BaAuSb3 in P21/m by r2SCAN+rVV10 -> volume-specific absorption cross-section σ_abs/V of a small sphere in H₂O (400–700 nm) 13 μm²/μm³, volume-specific absorption cross-section σ_abs/V of a small sphere in H₂O (700–1350 nm) 4.0 μm²/μm³
monoclinic AsSe2Te3Y6 in C2/m by r2SCAN+rVV10 -> volume-specific absorption cross-section σ_abs/V of a small sphere in H₂O (400–700 nm) 24 μm²/μm³, volume-specific absorption cross-section σ_abs/V of a small sphere in H₂O (700–1350 nm) 12 μm²/μm³
tetragonal Pd7Ta in I4/mmm by r²SCAN -> volume-specific absorption cross-section σ_abs/V of a small sphere in H₂O (400–700 nm) 12 μm²/μm³, volume-specific absorption cross-section σ_abs/V of a small sphere in H₂O (700–1350 nm) 2.7 μm²/μm³
orthorhombic Al3AuLa2 in Fmmm by r²SCAN -> volume-specific absorption cross-section σ_abs/V of a small sphere in H₂O (400–700 nm) 21 μm²/μm³, volume-specific absorption cross-section σ_abs/V of a small sphere in H₂O (700–1350 nm) 7.0 μm²/μm³
cubic AlCu2Pt in F-43m by r²SCAN -> volume-specific absorption cross-section σ_abs/V of a small sphere in H₂O (400–700 nm) 34 μm²/μm³, volume-specific absorption cross-section σ_abs/V of a small sphere in H₂O (700–1350 nm) 1.2 μm²/μm³
trigonal AlO9Sr3V2 in P-3m1 by r2SCAN+U -> volume-specific absorption cross-section σ_abs/V of a small sphere in H₂O (400–700 nm) 5.3 μm²/μm³, volume-specific absorption cross-section σ_abs/V of a small sphere in H₂O (700–1350 nm) 3.2 μm²/μm³
hexagonal Ag2MgSr in P63/mmc by r²SCAN -> volume-specific absorption cross-section σ_abs/V of a small sphere in H₂O (400–700 nm) 39 μm²/μm³, volume-specific absorption cross-section σ_abs/V of a small sphere in H₂O (700–1350 nm) 5.0 μm²/μm³
monoclinic Se2SrTe in Pm by r2SCAN+rVV10 -> volume-specific absorption cross-section σ_abs/V of a small sphere in H₂O (400–700 nm) 25 μm²/μm³, volume-specific absorption cross-section σ_abs/V of a small sphere in H₂O (700–1350 nm) 7.0 μm²/μm³
orthorhombic AgLa2Zn in Pmm2 by r²SCAN -> volume-specific absorption cross-section σ_abs/V of a small sphere in H₂O (400–700 nm) 22 μm²/μm³, volume-specific absorption cross-section σ_abs/V of a small sphere in H₂O (700–1350 nm) 5.3 μm²/μm³
Fe2Pt3Ag in P4/mmm by r²SCAN -> volume-specific absorption cross-section σ_abs/V of a small sphere in H₂O (400–700 nm) 13 μm²/μm³, volume-specific absorption cross-section σ_abs/V of a small sphere in H₂O (700–1350 nm) 4.8 μm²/μm³
orthorhombic AlHo2Ni2 in Immm by r²SCAN -> volume-specific absorption cross-section σ_abs/V of a small sphere in H₂O (400–700 nm) 19 μm²/μm³, volume-specific absorption cross-section σ_abs/V of a small sphere in H₂O (700–1350 nm) 5.4 μm²/μm³
tetragonal CaP2Pd2 in P4/mmm by r²SCAN -> volume-specific absorption cross-section σ_abs/V of a small sphere in H₂O (400–700 nm) 23 μm²/μm³, volume-specific absorption cross-section σ_abs/V of a small sphere in H₂O (700–1350 nm) 9.8 μm²/μm³
trigonal Ba3GaO9Sb2 in P-3m1 by r²SCAN -> volume-specific absorption cross-section σ_abs/V of a small sphere in H₂O (400–700 nm) 4.7 μm²/μm³, volume-specific absorption cross-section σ_abs/V of a small sphere in H₂O (700–1350 nm) 25 μm²/μm³
tetragonal PdPtZr6 in I4/mmm by r²SCAN -> volume-specific absorption cross-section σ_abs/V of a small sphere in H₂O (400–700 nm) 16 μm²/μm³, volume-specific absorption cross-section σ_abs/V of a small sphere in H₂O (700–1350 nm) 3.6 μm²/μm³
ZrCuAg2 in Pmm2 by r²SCAN -> volume-specific absorption cross-section σ_abs/V of a small sphere in H₂O (400–700 nm) 24 μm²/μm³, volume-specific absorption cross-section σ_abs/V of a small sphere in H₂O (700–1350 nm) 3.7 μm²/μm³
NbIr6Al5 in Immm by r²SCAN -> volume-specific absorption cross-section σ_abs/V of a small sphere in H₂O (400–700 nm) 12 μm²/μm³, volume-specific absorption cross-section σ_abs/V of a small sphere in H₂O (700–1350 nm) 4.0 μm²/μm³